Crystal & Space group & Case & Functional & Density of states N(E) averaged over approximately E$_{F}$ ± 0.4 eV [states/eV per atom] \\
\hline
CrNb$_{3}$Hf$_{3}$N$_{7}$ & Cm & under biaxial strain of -1.5% in the (010) plane & PBE & 0.302 \\
Ge$_{2}$C & P3m1 & at a pressure of 6 GPa & SCAN & 0.138 \\